Computed values

We ran rev-vdW-DF2//r2SCAN+rVV10 on the removal of one surface atom as GeH(g) on initially bare Si0.5Ge0.5(100), with buckled dimers (p(2×2)), after adsorbing 0.8 HCl per nm² (1.23 nm² cell) (remark: not checked against measurements; an upper bound; one random arrangement of the alloy) and found that its removal energy at the easiest site found, with any ligands taken from the surface is 5.24 eV.

We ran rev-vdW-DF2//r2SCAN+rVV10 on the removal of one surface atom as H2O(g) on SiO2(101) (α-cristobalite, 4.9 single silanols per nm² as prepared) after adsorption of HCl to a coverage of 3.7 per nm² (1.63 nm² cell) (remark: not checked against measurements; an upper bound) and found that its removal energy at the easiest site found, with any ligands taken from the surface is 1.03 eV.

When the removal of one surface atom as SiBr2(g) on silicon (100) surface, initially bare with p(2×2) buckled dimers, with 6.8 × 10¹⁴ Br atoms/cm² adsorbed (1.18 nm² cell) is calculated with RPBE//r2SCAN+rVV10 (remark: not checked against measurements; an upper bound), the removal energy at the easiest site found, with any ligands taken from the surface is 3.73 eV.

We ran rev-vdW-DF2//r2SCAN+rVV10 on the removal of one surface atom as MoO3(g) on monolayer MoS2 with 2.9 O per nm² adsorbed (1.40 nm² cell) (remark: not checked against measurements; an upper bound; its electronic state is in doubt; this coverage is unstable against its neighbours, or a lower structure was missed) and found that its removal energy at the easiest site found, with any ligands taken from the surface is 4.56 eV.

We ran r2SCAN+rVV10 on the removal of one surface atom as H2O(g) on hydroxylated rutile SnO2(110), with 4.7 terminal OH and 4.7 bridging OH per nm², after adsorbing 0.8 HF per nm² (1.29 nm² cell) (remark: not checked against measurements; an upper bound; sensitive to the slab's thickness) and found that its removal energy at the easiest site found, with any ligands taken from the surface is 0.71 eV.

We ran rev-vdW-DF2//r2SCAN+rVV10 on the removal of one surface atom as TiBr4(g) on initially bare anatase TiO2(101), after replacing 5.2 O per nm² by 2 Br each (1.16 nm² cell) (remark: not checked against measurements; a rebuilt layer, which a real surface needn't reach; an upper bound) and found that its removal energy at the easiest site found, with any ligands taken from the surface is 3.59 eV.

When the removal of one surface atom as IrF4(g) on initially bare Ir(111), after adsorbing 5.2 F per nm² (0.76 nm² cell) is calculated with rev-vdW-DF2//r2SCAN+rVV10 (remark: not checked against measurements; an upper bound), the removal energy at the easiest site found, with any ligands taken from the surface is 5.30 eV.

When the removal of one surface atom as InBr3(g) on HBr/In2O3(111) (bixbyite phase, coverage 3.4 nm⁻², clean starting surface) (1.78 nm² cell) is calculated with RPBE//r2SCAN+rVV10 (remark: not checked against measurements; an upper bound), the removal energy at the easiest site found, with any ligands taken from the surface is 2.51 eV.

We ran rev-vdW-DF2//r2SCAN+rVV10 on the removal of one surface atom as RuF3(g) on Ru(0001), with a quarter layer of O in hcp hollows (2×2), after adsorbing 11.9 F per nm² (1.01 nm² cell) (remark: not checked against measurements; a rebuilt layer, which a real surface needn't reach; an upper bound) and found that its removal energy at the easiest site found, with any ligands taken from the surface is 3.87 eV.

When the removal of one surface atom as PtBr(g) on Pt(111) surface carrying 7.5 adsorbed bromine atoms per nm², with no termination before adsorption (0.80 nm² cell) is calculated with RPBE//r2SCAN+rVV10 (remark: not checked against measurements; a rebuilt layer, which a real surface needn't reach; an upper bound), the removal energy at the easiest site found, with any ligands taken from the surface is 3.18 eV.

We ran HSE06//r2SCAN+rVV10 on the removal of one surface atom as AlF3(g) on fluorinated α-Al2O3(0001), with 15.3 bridging F per nm², after adsorbing 1.5 HF per nm² (1.37 nm² cell) (remark: not checked against measurements; a rebuilt layer, which a real surface needn't reach; an upper bound) and found that its removal energy at the easiest site found, with any ligands taken from the surface is 2.55 eV.

When the removal of one surface atom as InBr(g) on initially bare InP(110), after adsorbing 0.7 HBr per nm² (1.47 nm² cell) is calculated with RPBE//r2SCAN+rVV10 (remark: not checked against measurements; an upper bound), the removal energy at the easiest site found, with any ligands taken from the surface is 1.56 eV.